PBEsol+DMFT gives the (110) surface of IrCuO4 (I41md) (4.4 Å film) a largest long-lived d-shell local moment in the paramagnetic state of 0.594 Bohr magnetons, a largest equal-time local magnetic moment of any d shell of 0.927 Bohr magnetons and a quasiparticle mass enhancement of 2.162. PBEsol+DMFT gives the thallium manganese chloride(001) surface (Pnma) (14.4 Å film) a largest long-lived d-shell local moment in the paramagnetic state of 4.877 Bohr magnetons and a largest equal-time local magnetic moment of any d shell of 4.889 Bohr magnetons. PBEsol+DMFT gives Ag1 O3 Ru1 (Pmmm) a largest long-lived d-shell local moment in the paramagnetic state of 0.443 Bohr magnetons and a largest equal-time local magnetic moment of any d shell of 1.608 Bohr magnetons. PBEsol+DMFT gives the F6 Ga1 In1 Mn1(11-20) surface (P312) (10.9 Å film) a largest long-lived d-shell local moment in the paramagnetic state of 4.922 Bohr magnetons and a largest equal-time local magnetic moment of any d shell of 4.929 Bohr magnetons.